| Compound | Space group | System | Functional | Remark | Result |
|---|---|---|---|---|---|
| neutral Ge atom interacting with a neutral Cs atom in vacuum | - | lowest-lying electronic state obtained | scalar-relativistic r2SCAN | - | E$_{HOMO}$ at R = 2.2 Å -2.76 eV; E$_{HOMO}$ at R = 2.4 Å -2.64 eV; E$_{HOMO}$ at R = 2.6 Å -2.93 eV; E$_{HOMO}$ at R = 2.8 Å -3.09 eV |
| bare a-InGaZnO$_{4}$ | - | C atom (bonded to 2 C and 2 Co) of intact adsorbed dicobalt hexacarbonyl tert-butylacetylene, adsorbed at a surface density of 0.86 × 10¹⁴ per cm² | r2SCAN on r2SCAN+rVV10 geometries | one small patch, and a learned potential made the glass | Bader atomic charge q(C) in the electronic ground state -0.26 e; net Bader charge of the core-ionized carbon atom, core-hole charge included -1.20 e; core-hole-induced increase in the adsorbate's Bader electron count (overestimates CT) 0.09 |
| SiCl$_{3}$F on Si-terminated Mo$_{3}$Si(110) | - | - | rev-vdW-DF2 | - | vibrational zero-point energy change accompanying adsorption 0.02 eV; net Bader charge of the adsorbate -0.05 e; work function change upon adsorption at one adsorbate per 1.35 nm² -0.02 eV; highest unscaled harmonic adsorbate frequency ω$_{max}$ 899 1/cm |
| orthorhombic hafnium oxide (HfO$_{2}$) | Pca2$_{1}$ | carbon incorporated on the oxygen sublattice, charge state +1, total spin 1/2, O site with CN = 4 (avg. O–Hf 2.18 Å), point group ≈ C1 | DFT-HSE06 | the electron may be partly the host's own | net unpaired spin on all carbon atoms combined 0.65 electrons; net unpaired spin on all hafnium atoms combined 0.11 electrons; net unpaired spin on all oxygen atoms combined 0.25 electrons |